- a shorted capacitor of polar (Pca21) Hf0.5Zr0.5O2 (001) between Mo(110) electrodes, 8 cation planes thick, ordered alloy, bcc Mo strained to fit the film, abrupt single-domain model, polarization counted from cubic fluorite, with 1/2 O added for each outermost cation at its top interface, polarized away from the top interface, at the interface that the polarization points toward: r2SCAN+rVV10 (remark: not checked against measurements; the film reconstructed here) out-of-plane separation Δz between the film's outermost cations and the electrode's terminating plane 2.56 Å, buckling Δz of the first electrode plane 0.31 Å, net Bader charge on the half of the electrode adjacent to the interface 0.36 e/nm², mean QTAIM charge of the outermost O atoms in the film -1.26 e, greatest out-of-plane protrusion of the film's O atoms past its interfacial cation layer 1.08 Å